{"compound": "the gas-phase oxidative addition RhCp + HI → RhHCpI", "method": "ωB97M-V//ωB97X-D3(BJ)", "remark": "this method missed its lab check on activation energies", "transition-state enthalpy relative to the separated reactants at 298 K for the triplet pathway [kJ/mol]": -60.6}
{"compound": "gas-phase reaction AlH3(NMe3) → AlH(NMe3) + H2", "method": "CCSD(T)//PBE0-D3(BJ)", "remark": "not checked against measurements", "ΔH‡ (298 K), one step [kJ/mol]": 268.7}
{"compound": "gas-phase reaction SiCl3OCH(CH2N(CH3)2)(CH3) → CH3N(CH3)CH2CHCH2 + SiCl3OH", "method": "optB88-vdW//PBE0-D3(BJ)", "remark": "the same calculation in ωB97M-V missed its lab check on main-group barriers", "enthalpy of activation at 298 K for a single step [kJ/mol]": 194.3}
{"compound": "gas-phase reaction SeEt2 → SeHEt + C2H4", "method": "ωB97M-V//PBE0-D3(BJ)", "remark": "not checked against measurements", "ΔH‡ (298 K), one step [kJ/mol]": 265.7, "single-step barrier height in Gibbs free energy at 298 K and 1 bar [kJ/mol]": 262, "single-step barrier height in Gibbs free energy at 500 K and 1 bar [kJ/mol]": 260, "single-step barrier height in Gibbs free energy at 700 K and 1 bar [kJ/mol]": 258}
{"compound": "gas-phase reaction Al(C2H5)2(EtCp) → Al(C2H5)2(CH3) + cyclo[C(CH2)CHCHCHCH]", "method": "PBE0-D3(BJ)", "remark": "the same calculation in ωB97M-V missed its lab check on main-group barriers; a bond opens before this saddle, over an unknown barrier", "enthalpy of activation at 298 K for a single step [kJ/mol]": 190.0, "activation entropy at 298 K and 1 bar (one step) [J/(mol K)]": -8}
{"compound": "the gas-phase reaction SnBr4 + NH3 → SnBr3(NH2) + HBr", "method": "PBE0-D3(BJ)", "remark": "not checked against measurements; the saddle lies below the separated products; the barrier from the reactants' complex may be much higher", "enthalpy of activation at 298 K (one step, relative to separated reactants) [kJ/mol]": 62.2, "activation entropy at 298 K and 1 bar for a single step, relative to separated reactants [J/(mol K)]": -129}
{"compound": "gas-phase reaction MoCl4(thf)2 + SiH4 → MoHCl3(thf)2 + SiH3Cl", "system": "thf: tetrahydrofuran", "method": "PBE0-D3(BJ)", "remark": "not checked against measurements; oxidative addition wasn't searched", "enthalpy of activation at 298 K (one step, relative to separated reactants) [kJ/mol]": 77.5, "activation entropy at 298 K and 1 bar for a single step, relative to separated reactants [J/(mol K)]": -145}
{"compound": "metathesis reaction SiH2I2 + SiH2Cl2 → SiHClI2 + SiH3Cl in the gas phase", "method": "CCSD(T)//ωB97X-D3(BJ)", "remark": "not checked against measurements; its basis overbinds saddles with such heavy atoms, so the barrier is probably too low", "enthalpy of the singlet transition state relative to the separated reactants at 298 K [kJ/mol]": 177.7}
{"compound": "addition reaction OsO4 + H2 → OsO2(OH)2 in the gas phase", "method": "PW6B95-D3(BJ)//ωB97X-D3(BJ)", "remark": "not checked against measurements", "enthalpy of the singlet transition state relative to the separated reactants at 298 K [kJ/mol]": 99.5}
{"compound": "the gas-phase reaction In(NEtMe)3 → In(NHMe)(NEtMe)2 + C2H4", "method": "PBE0-D3(BJ)", "remark": "not checked against measurements", "ΔH‡ (298 K), one step [kJ/mol]": 245.7, "entropy of activation at 298 K and 1 bar (one step) [J/(mol K)]": -3}
{"compound": "gas-phase abstraction from HfCl4 by SiCl3 to form HfCl3 and SiCl4", "method": "ωB97M-V//ωB97X-D3(BJ)", "remark": "this method missed its lab check on activation energies; the saddle lies below the separated products; strong spin-orbit coupling is left out", "activation enthalpy ΔH‡ at 298 K for the doublet pathway from isolated reactants [kJ/mol]": 30.4}
{"compound": "gas-phase reaction between Si(OCH3)4 and atomic H yielding Si(OCH2)(OCH3)3 and H2 by abstraction", "method": "ωB97M-V//ωB97X-D3(BJ)", "remark": "this method missed its lab check on activation energies", "activation enthalpy ΔH‡ at 298 K for the doublet pathway from isolated reactants [kJ/mol]": 27.0}